Computed values

We ran r2SCAN on C2CrMoTaV (P4mm, tetragonal) and found that its ρ is 9.769 g/cm3, its average nearest-neighbor distance ⟨dNN⟩ is 2.023 angstrom, its lattice parameter a is 3.102 angstrom, its lattice parameter c is 7.135 angstrom and its average Ta-site bond length (5 nearest neighbors) is 2.185 angstrom.
We ran PBEsol on Cd5Mg3Se4Te4 (R3m, rhombohedral) and found that its ρ is 4.974 g/cm3, its average nearest-neighbor distance ⟨dNN⟩ is 2.678 angstrom, its lattice parameter a is 4.420 angstrom, its lattice parameter c is 86.50 angstrom and its average Mg-site bond length (4 nearest neighbors) is 2.686 angstrom.